Crystal	Space group	Case	observed	Functional	Remark	Result
YMn2SiP	I4mm	-	-	MACE-MPA-0 (machine-learned potential)	without LO-TO splitting	maximum zone-center phonon frequency (no LO-TO splitting) 328 cm-1
SnGe4Se4Te	R3m	biaxial ε∥ = +1.5%, (0001) plane	-	PBEsol	-	calculated bandgap 0.3 eV
Au2CrO2	P-3m1	biaxial ε∥ = -0.5%, (0001) plane	-	PBEsol	-	lowest q = 0 optical phonon frequency ν_opt (minus sign if imaginary) 24.07 cm-1
SnSi3	P3m1	biaxial ε∥ = +1.5%, (0001) plane	-	PET-OMAD-S (machine-learned potential)	-	atomic volume 24 Å^3/atom
Cd5ZnSeS3Te2	Cm	-3% biaxial (010) strain at constant perpendicular cell length	-	PBEsol	-	lowest q = 0 optical phonon frequency ν_opt (minus sign if imaginary) 23.24 cm-1
Er3InO	Pm-3m	-	-	MACE-MPA-0 (machine-learned potential)	-	lowest q = 0 optical phonon frequency ν_opt (minus sign if imaginary) 92.38 cm-1
wurtzite ZnS	P6_3mc	[0001]–[11-20] shear strain: +3%	unstrained ZnS (cubic, F-43m): refractive index 2.36 (polycrystal, at 600 nm, CVD, hot isostatically pressed, multispectral grade)	HSE06+BSE	-	index of refraction n at a wavelength of 589 nm accounting for electron-hole attraction 2.587
Mn5Al3	Im-3m	-	-	HSE06	-	lowest q = 0 optical phonon frequency ν_opt (minus sign if imaginary) 34.79 cm-1
Sr2NiAuP2	P-6m2	-	-	PBEsol	-	enthalpy of formation -0.9 eV per atom
Hf5Pt3	P-4m2	+2% strain applied along the [001] axis	-	PET-MAD-S 1.6 (machine-learned potential)	-	atomic volume 19 Å^3/atom
Y2SiSe	I41/amd	-	-	r²SCAN	-	calculated bandgap 0.0 eV
EuScZn4	Pmmm	-	-	r²SCAN	-	atomic volume 19 Å^3/atom
BeZnTe2	P3m1	biaxial ε∥ = -1.5%, (0001) plane	-	r²SCAN+D3(BJ)	-	calculated bandgap 2.0 eV
AlBN2	P-4m2	+1.5% biaxial (110) strain at constant perpendicular cell length	-	PBEsol	-	lowest q = 0 optical phonon frequency ν_opt (minus sign if imaginary) 416.1 cm-1
MnAl4	Im-3m	at the lattice parameters of MnGa4	-	PET-OMat-S (machine-learned potential)	-	largest normal-mode wavenumber at the simulation cell's Brillouin-zone center 413.1 cm-1
LaIr2P2	I4/mmm	external pressure of 6 GPa	-	r²SCAN+SOC	-	density of states within about 0.2 eV of the Fermi energy 0.494 states/eV per atom
HfZr2B6	P6/mmm	-	-	MACE-MPA-0 (machine-learned potential)	without LO-TO splitting	maximum zone-center phonon frequency (no LO-TO splitting) 739 cm-1
TiMoSeTe3	P3m1	-	-	rVV10	-	lowest q = 0 optical phonon frequency ν_opt (minus sign if imaginary) 20.19 cm-1
BaInGa3	I-4m2	biaxial ε∥ = +3%, (001) plane	-	PET-MAD-S 1.6 (machine-learned potential)	without LO-TO splitting	maximum zone-center phonon frequency (no LO-TO splitting) 201 cm-1
MgCr2O5	Cmcm	-	-	PBEsol	-	enthalpy of formation -2.0 eV per atom
Be2Zn2STe3	Pm	-	-	PBEsol	without LO-TO splitting	maximum zone-center phonon frequency (no LO-TO splitting) 518 cm-1
Ca2Zn3STe4	R3m	-	-	RS-DDH	-	calculated smallest valence-to-conduction band gap at the same k-point 2.220 eV
P2Se	P21/m	-	-	rev-vdW-DF2	-	Hill shear modulus 26.46 GPa; Hill Young's modulus EH 61.58 GPa; Poisson's ratio from the Hill-averaged bulk and shear moduli 0.164
MgTi2O4	Fd-3m	+3% biaxial strain in the (110) plane	-	r²SCAN	without LO-TO splitting	maximum zone-center phonon frequency (no LO-TO splitting) 625 cm-1